First-principles data

At the r²SCAN+D3(BJ)+SOC level, a (11-20) slab of rhombohedral Sc₂PAs in R-3m (7.5 Å film) shows a WF of 4.2 eV.

At the PBEsol+SOC level, 1T-platinum(IV) sulfide shows a theoretical largest gap near EF of 0.675 eV and a theoretical highest occupied to lowest unoccupied eigenvalue gap of 0.675 eV. Experimentally, it has a band gap of 0.95 eV (layer-type structure).

At the hybrid DFT (HSE06) level, the (110) surface of ZrNiCuAl in F-43m (6.5 Å film) shows a WF of 4.0 eV.

According to DFT (r2SCAN), triclinic Fe₄As₃PSe₄ in P1 has a volume per atom of 15 Å^3/atom.

According to DFT (r2SCAN), Ge_Al (12-fold site) in rhombohedral Al₃C in R-3m (1 in 21) has an a-axis lattice constant of 3.053 Å, a lattice constant c of 19.78 Å, a mean dopant–neighbour distance over the 12 closest atoms of 2.972 Å and a relative change in mean atomic volume of -0.190 %.

At the HSE12s level, a (110) slab of cubic TiVRuSn in F-43m (8.9 Å film) shows a WF of 4.3 eV.

At the DFT (PBEsol) level, Hf2RhZn in P4/mmm shows a ΘD (elastic) of 252.6 K.

At the hybrid DFT (HSE06) level, monoclinic La₄BiP₂Te in P2/m shows a volume per atom of 31 Å^3/atom.

According to DFT (PBEsol), a (11-20) slab of trigonal UV₂O₆ in P-31m (7.4 Å film) has a max. atomic spin moment ms of 1.252 Bohr magnetons.

According to DFT (r2SCAN), Fe_Co (next to 9 Co and 3 Ni) in rhombohedral Co₃PdNi in R3m (16.7% Fe) has a N(E) within ~0.4 eV of EF of 0.920 states/eV per atom, a DOS spin polarization near EF of -68.47 % and a max. atomic spin moment ms of 2.981 Bohr magnetons.

According to DFT (r2SCAN), triclinic ZnIn₂SSe₃ in P1 has an a-axis lattice constant of 5.686 Å, a b of 5.693 Å and a lattice constant c of 7.005 Å.

At the DFT (PBEsol) level, the (100) surface of Mn3Ga2Al2 in C2/m (12.1 Å film) shows a net magnetization of 1.0 μB per atom.

At the HISS level, monoclinic Ir₁₄PtAl₃ in Pm (far pair) shows a N(E) within ~0.4 eV of EF of 0.558 states/eV per atom.

According to DFT (PBEsol), a (110) slab of cubic Sr₂P in Fd-3m (11.0 Å film) has a N(E) within ~0.2 eV of EF of 0.406 states/eV per atom.

At the MACE-MPA-0+D3(BJ) (machine-learned potential) level, neutral V_O in trigonal BaIrSbO₆ in P312 (27-atom cell, from the pure elements) shows an E_form of 3.2 eV.

At the DFT (r2SCAN) level, neutral V_Ag (site 2 of 7) in orthorhombic AuAg₁₄Bi in Amm2 (32-atom cell) shows an average outward displacement of the defect's nearest neighbors of -0.028 Å and a maximum atomic displacement in the host lattice of 0.055 Å.

At the DFT (r2SCAN) level, the (010) surface of CoPdAu2Sn4 in C2/m (6.2 Å film) shows a surface formation energy of 1.0 J/m2.

According to DFT-LDA, a (11-20) slab of hexagonal YCuP in P-6m2 (9.7 Å film) has a WF of 4.0 eV.

At the hybrid DFT (HSE06) level, Zr_Nb in tetragonal TiNb₂Sn in P4₂/mmc (1 in 16) shows an energy of substitution of 0.0 eV.

At the r²SCAN+rVV10 level, neutral V_Ag (site 1 of 5) in trigonal Ag₅In₃ in P3m1 (32-atom cell, Ag-rich) shows an E_form of 0.7 eV.

According to hybrid DFT (HSE06), the (110) surface of Fe5Pt3PdNi in P4mm (5.6 Å film) has a WF of 4.7 eV.

At the DFT (r2SCAN) level, a neutral Te vacancy (site 2 of 7) in Zn8SeTe7 in P3m1 (48-atom cell, from the pure elements) shows an E_form of 3.4 eV.

At the DFT (PBEsol) level, the (010) surface of CaPdGe in P21/c (8.6 Å film) shows a N(E) within ~0.2 eV of EF of 0.567 states/eV per atom.

At the AM05 level, tetragonal Ag₉GaSn₁₇ in I4mm shows a N(E) within ~0.4 eV of EF of 0.384 states/eV per atom.